Simulation summary

formula & theory & remark & result \\
\hline
copper disulfide (100) (Pa3̄)/beryllium sulfide (110) (F4̄3m) & r²SCAN+rVV10 with HSE06 band edges & this method failed a lab check: a barrier's change between two metals on one substrate & barrier height ΦBn 2.72 eV; barrier height ΦBp 1.36 eV \\
silicon(100) (Fd3̄m) on iron diphosphide (101) (Pnnm) & r²SCAN+rVV10 with HSE06 band edges & - & valence band offset Ev(Si) − Ev(FeP₂) 0.0181 eV; conduction band offset Ec(Si) − Ec(FeP₂) -0.480 eV \\